We ran DFT-HSE06 on wurtzite GaN with Li on 12.5% of the cation sites and Zr on 25% of the cation sites (stress-free, one quasi-random Ga30Zr12Li6N48 cell) (remark: this method missed its lab check) and found that its computed bandgap energy (counting any defect levels) is 2.77 eV.